Q: What does WC give for NaAgGa2Te4 (I-4) (-0.75% biaxial strain in the (001) plane)?
A: The strain energy E$_{s}$ is 0.334 meV/atom and the avg. in-plane stress (+ = tension) is -0.223 GPa.

Task: estimate the DFT (r2SCAN) result for Ge$_{5}$SSe$_{2}$Te$_{2}$ (R3m).
Answer: formation enthalpy -0.09 eV/atom

Task: estimate the DFT-PBEsol result for NaSrZnBi (F-43m) (remark: doubtful: the gap is so narrow that the bands may be inverted).
Answer: conduction-band effective mass 0.20 m_e

Task: estimate the DFT-PBEsol result for LaY$_{2}$Ga (Pmm2).
Answer: formation enthalpy -0.23 eV/atom

Task: estimate the HSE06+D3(BJ) result for Sc2Te3 (P-3m1).
Answer: calculated minimum direct energy gap 1.929 eV

Task: estimate the PET-MAD-S 1.6 (machine-learned potential) result for BaZr$_{2}$As$_{2}$ (I4/mmm).
Answer: cell volume per atom 26.5 Å³/atom

Task: estimate the r2SCAN+D3(BJ) result for CaHfO$_{3}$ (calcium hafnate) (R-3).
Answer: lowest zone-centre optic mode frequency (negative when imaginary) 125.5 cm-1, average high-frequency dielectric constant 3.702, long-wavelength index of refraction (isotropic average) 1.924 and birefringence (n$_{e}$ − n$_{o}$) -0.106

Task: estimate the DFT-PBEsol result for HfZrO$_{4}$ (HZO) (I-4m2).
Answer: formation enthalpy -3.50 eV/atom

Q: What does DFT-PBEsol give for LaPtGa$_{2}$Al (Imm2)?
A: The incompressibility is 100 GPa.

Task: estimate the DFT-PBEsol result for MgCoMn3O8 (P63mc) (remark: not the ground state).
Answer: incompressibility 164 GPa

Task: estimate the DFT (r2SCAN) result for CsInO$_{2}$ (R3m).
Answer: formation enthalpy -1.64 eV/atom

Q: What does hybrid DFT (HSE06) give for La$_{2}$ScCu (P4mm)?
A: The cell volume per atom is 27.6 Å³/atom.

Task: estimate the MACE-MPA-0 (machine-learned potential) result for ScMnFe$_{3}$Co (R3m).
Answer: incompressibility 125 GPa

Task: estimate the DFT-PBEsol result for In$_{6}$Sb$_{2}$SeS$_{3}$ (Amm2).
Answer: formation enthalpy -0.32 eV/atom

Q: What does HISS give for In3Ga2N4As (R3m)?
A: The calculated bandgap energy is 0.00 eV.

Task: estimate the DFT-PBEsol result for Ti$_{2}$Ag$_{2}$C (R-3m).
Answer: calculated bandgap energy 0.00 eV

Task: estimate the DFT (r2SCAN) result for Mn$_{3}$Pt (P6$_{3}$/mmc) (lattice fixed to that of Mn$_{3}$Pb).
Answer: total magnetic moment per atom 3.26 μB/atom

Task: estimate the hybrid DFT (HSE06) result for WO$_{3}$ (tungsten trioxide) (P4/nmm) (remark: without LO-TO splitting).
Answer: highest phonon wavenumber at q = 0 (without LO–TO splitting) 1078 cm-1

Q: What does hybrid DFT (HSE06) give for Pb$_{4}$GeSn$_{3}$ (Cmm2)?
A: The lowest zone-centre optic mode frequency (negative when imaginary) is 16.37 cm-1.

Q: What does SevenNet-0 (machine-learned potential) give for Mg$_{2}$Cd$_{3}$Se$_{3}$Te$_{2}$ (R3m) (uniaxially strained by -3.6% along [0001])?
A: The lowest zone-centre optic mode frequency (negative when imaginary) is 22.72 cm-1.

Q: What does r2SCAN+D3(BJ) give for TaMoS3Se (P3m1)?
A: The calculated bandgap energy is 0.00 eV.

Q: What does DFT (r2SCAN) give for ZrIrGe (P-62m)?
A: The mass density is 11.82 g/cc, the mean nearest-neighbour (NN) spacing is 2.619 Å, the cell parameter a is 6.561 Å, the lattice constant c is 4.026 Å and the average Ir-site bond length (12 nearest neighbors) is 2.859 Å.

Q: What does r2SCAN+D3(BJ) give for Ba$_{2}$SiF$_{8}$ (C2/m)?
A: The ε$_{s}$ is 6.4.

Q: What does DFT-PBEsol give for Cd$_{4}$S$_{3}$Se (Cm)?
A: The lowest zone-centre optic mode frequency (negative when imaginary) is 37.66 cm-1.

Q: What does r2SCAN-L give for Sn$_{2}$GeSi$_{9}$ (P3m1)?
A: The D(E) averaged from about 0.4 eV below to about 0.4 eV above E$_{F}$ is 0.109 states/eV per atom.

Q: What does hybrid DFT (HSE06) give for Ca$_{2}$AgZn$_{3}$ (R-3m)?
A: The calculated bandgap energy is 0.00 eV.

Q: What does hybrid DFT (HSE06) give for 2H-tungsten ditelluride ((0001)-plane biaxial strain: +2.4%)?
A: The calculated minimum direct energy gap is 1.078 eV.

Q: What does DFT (r2SCAN) give for TaMo$_{2}$Si$_{2}$C$_{5}$ (P3m1)?
A: The lowest zone-centre optic mode frequency (negative when imaginary) is 64.05 cm-1.

Q: What does DFT (r2SCAN) give for PtNi$_{2}$Ga (I-4m2)?
A: The cell parameter a is 3.751 Å, the lattice constant c is 7.117 Å, the mass density is 12.68 g/cc and the mean nearest-neighbour (NN) spacing is 2.585 Å.

Q: What does DFT-PBEsol give for LaGaOSeS (P21/m)?
A: The conduction-band effective mass is 0.69 m_e.

Task: estimate the PET-MAD-S 1.6 (machine-learned potential) result for Sc2AgF8 (C2/m).
Answer: cell volume per atom 12.7 Å³/atom

Q: What does hybrid DFT (HSE06) give for Sc₂HgSe₂Te₂ (No. 5) (remark: without LO-TO splitting)?
A: The highest phonon wavenumber at q = 0 (without LO–TO splitting) is 280 cm-1.